Simulation summary

Task: estimate the r2SCAN+rVV10 result for Sr2MgBiSb in Cmc21.
Answer: ΔE_hull 0.0 meV per atom, cohesive energy per atom 3.26 eV per atom, calculated density 5.14 g/cm³ and formation energy per atom including spin-orbit coupling -1.034 eV per atom

Task: estimate the DFT (r2SCAN) result for Yb₆NpO₁₂ in R3̄.
Answer: E_form -3.45 eV per atom

Task: estimate the r2SCAN+U+rVV10 result for Cs₃Hg₂MnCl₉ in R3̄m.
Answer: cell volume per atom 29.4 A^3/atom

Task: estimate the hybrid DFT (HSE06) result for Fr₂NpS₃ in C2/c.
Answer: calculated Eg^dir 2.08 eV